Computed values

Q: What does DFT (r2SCAN) give for spinel CdIn2O4 (space group Fd-3m)?
A: The longitudinal sound speed in the polycrystalline material is 5.521 km/s, the shear sound speed (polycrystalline) is 2.622 km/s and the elastic-constant Debye temperature TD is 365.2 K.

Task: estimate the PET-MAD-S 1.6 (machine-learned potential) result for IrIn₂ (space group Fm-3m).
Answer: longitudinal sound speed in the polycrystalline material 3.784 km/s, shear sound speed (polycrystalline) 1.632 km/s and elastic-constant Debye temperature TD 197.2 K

Q: What does DFT-PBEsol give for K₃AgAu₂As₂ (space group C2/m)?
A: The longitudinal sound speed in the polycrystalline material is 2.651 km/s, the shear sound speed (polycrystalline) is 1.379 km/s and the elastic-constant Debye temperature TD is 153.5 K.

Task: estimate the DFT-PBEsol result for MgCd₃SeTe₃ (space group Pm).
Answer: longitudinal sound speed in the polycrystalline material 3.384 km/s, shear sound speed (polycrystalline) 1.618 km/s and elastic-constant Debye temperature TD 170.0 K

Q: What does MACE-MPA-0+D3(BJ) (machine-learned potential) give for ZnAl₂Se₄ (space group Fd-3m)?
A: The longitudinal sound speed in the polycrystalline material is 5.018 km/s, the shear sound speed (polycrystalline) is 2.599 km/s and the elastic-constant Debye temperature TD is 314.8 K.

Task: estimate the DFT-PBEsol result for Nb10MoW (space group C2/m).
Answer: longitudinal sound speed in the polycrystalline material 5.025 km/s, shear sound speed (polycrystalline) 1.915 km/s and elastic-constant Debye temperature TD 251.1 K

Q: What does DFT-PBEsol give for MoFe₃Co (space group P1)?
A: The longitudinal sound speed in the polycrystalline material is 6.225 km/s, the shear sound speed (polycrystalline) is 3.201 km/s and the elastic-constant Debye temperature TD is 469.4 K.

Task: estimate the DFT-PBEsol result for MnRhP (space group Pnma).
Answer: longitudinal sound speed in the polycrystalline material 6.206 km/s, shear sound speed (polycrystalline) 3.153 km/s and elastic-constant Debye temperature TD 450.8 K

Q: What does DFT-PBEsol give for RhNi₃ (space group Pmmn)?
A: The longitudinal sound speed in the polycrystalline material is 5.860 km/s, the shear sound speed (polycrystalline) is 2.883 km/s and the elastic-constant Debye temperature TD is 429.1 K.

Task: estimate the DFT-PBEsol result for Mn₂Fe₂Co₃ (space group Imm2) (remark: doubtful).
Answer: longitudinal sound speed in the polycrystalline material 6.654 km/s, shear sound speed (polycrystalline) 3.929 km/s and elastic-constant Debye temperature TD 596.5 K

Task: estimate the GFN1-xTB (tight binding) result for SnSi₂N₄ (space group P2₁/m) (remark: doubtful: it relaxed to a cell whose proportions differ from the given one's by over 8%).
Answer: longitudinal sound speed in the polycrystalline material 6.387 km/s, shear sound speed (polycrystalline) 3.478 km/s and elastic-constant Debye temperature TD 501.4 K

Q: What does PET-MAD-S 1.6 (machine-learned potential) give for Al₅PSb₂As₂ (space group Cm)?
A: The longitudinal sound speed in the polycrystalline material is 5.394 km/s, the shear sound speed (polycrystalline) is 3.084 km/s and the elastic-constant Debye temperature TD is 349.6 K.

Task: estimate the DFT-PBEsol result for Lu₈O₈H₅F₃ (space group R3m).
Answer: longitudinal sound speed in the polycrystalline material 4.857 km/s, shear sound speed (polycrystalline) 2.586 km/s and elastic-constant Debye temperature TD 377.2 K

Task: estimate the EAM (force field) result for PtNi₃ (space group R-3m).
Answer: longitudinal sound speed in the polycrystalline material 4.757 km/s, shear sound speed (polycrystalline) 2.283 km/s and elastic-constant Debye temperature TD 339.0 K

Task: estimate the DFT-PBEsol result for Zn₄TeSSe₂ (space group Pm).
Answer: longitudinal sound speed in the polycrystalline material 4.348 km/s, shear sound speed (polycrystalline) 2.295 km/s and elastic-constant Debye temperature TD 268.9 K

Q: What does DFT-PBEsol give for Ti₃VMoC₅ (space group Cm)?
A: The longitudinal sound speed in the polycrystalline material is 9.880 km/s, the shear sound speed (polycrystalline) is 5.982 km/s and the elastic-constant Debye temperature TD is 924.2 K.

Q: What does DFT-PBEsol give for Al₆P₅As (space group C2)?
A: The longitudinal sound speed in the polycrystalline material is 7.436 km/s, the shear sound speed (polycrystalline) is 4.141 km/s and the elastic-constant Debye temperature TD is 498.9 K.

Q: What does SevenNet-l3i5 (machine-learned potential) give for Cd₆SnO₈ (space group Fm-3m)?
A: The longitudinal sound speed in the polycrystalline material is 4.818 km/s, the shear sound speed (polycrystalline) is 2.369 km/s and the elastic-constant Debye temperature TD is 325.9 K.

Task: estimate the DFT-PBEsol result for HfZn₃AlGa₂ (space group C2/m).
Answer: longitudinal sound speed in the polycrystalline material 4.651 km/s, shear sound speed (polycrystalline) 2.675 km/s and elastic-constant Debye temperature TD 340.9 K

Task: estimate the DFT-PBEsol result for FeGeOS (space group P2₁2₁2₁).
Answer: longitudinal sound speed in the polycrystalline material 5.267 km/s, shear sound speed (polycrystalline) 3.113 km/s and elastic-constant Debye temperature TD 421.7 K

Task: estimate the DFT-PBEsol result for Mg₃BePo₄ (space group P-43m).
Answer: longitudinal sound speed in the polycrystalline material 3.011 km/s, shear sound speed (polycrystalline) 1.480 km/s and elastic-constant Debye temperature TD 153.9 K

Q: What does MACE-MPA-0 (machine-learned potential) give for rock-salt HfN (space group Fm-3m)?
A: The longitudinal sound speed in the polycrystalline material is 5.757 km/s, the shear sound speed (polycrystalline) is 3.061 km/s and the elastic-constant Debye temperature TD is 449.2 K.
When HfN (Fm-3m) is measured, the Debye temperature is 421 K (B1, calorimetric, computed per mole of metal atoms only, low-temperature specific heat).

Q: What does DFT-PBEsol give for Nb₄Pd₃PtGe₄ (space group Pm)?
A: The longitudinal sound speed in the polycrystalline material is 5.327 km/s, the shear sound speed (polycrystalline) is 2.595 km/s and the elastic-constant Debye temperature TD is 347.4 K.

Q: What does DFT-PBEsol give for Ta5VCr2 (space group I4/mmm)?
A: The longitudinal sound speed in the polycrystalline material is 4.404 km/s, the shear sound speed (polycrystalline) is 1.777 km/s and the elastic-constant Debye temperature TD is 240.4 K.